Simulation summary

At the GGA-PBEsol level, Ni randomly substituted for Ti in TiSi₂ in Fddd, orthorhombic (36% of Ti sites, equivalent to 11.9 per 100 total lattice sites) shows a typical distance from Ni to the nearest Ni of 3.44 Å, a typical distance from Ni to the nearest Ti of 3.00 Å, a typical distance from Ni to the nearest Si of 2.36 Å, a typical distance from Ti to the nearest Ti of 3.12 Å, a typical distance from Ti to the nearest Si of 2.51 Å and a typical distance from Si to the nearest Si of 2.48 Å.